Computed values

## B₂O₃-II
HSE06@PBE results
computed min. direct gap: 10.84 eV

## K₂SnSeTe [P2₁/m], ε_[010] = +2.25%, uniaxial
WC results
computed min. direct gap: 1.081 eV

## Cu₃AgGa₂Al₂Te₈ [C2]
HSE06 results
computed min. direct gap: 1.022 eV

## MgZn₃SeTe₃ [Amm2]
HSE06 results
computed min. direct gap: 1.607 eV

## Ga₆TeSe₂S₃ [P3m1]
SCAN0 results
computed min. direct gap: 1.651 eV
median optical transition energy E_med: 6.579 eV

## GaAs5Se6Te3 [P3m1], +1.5% biaxial strain in the (0001) plane
GW (G₀W₀@HSE06) results
remark: doubtful: the result may have an error that comes from the set-up or the analysis
computed min. direct gap: 0.749 eV

## SbI₃ [C2/m]
HSE06 results
computed min. direct gap: 2.452 eV
measured: SbI3 (R-3): band gap = 2.2 eV

## elpasolite K₂LiAlH₆
HSE06 results
computed min. direct gap: 4.017 eV
hole eff. mass (directional harmonic avg.): 0.608 mₑ
median optical transition energy E_med: 8.066 eV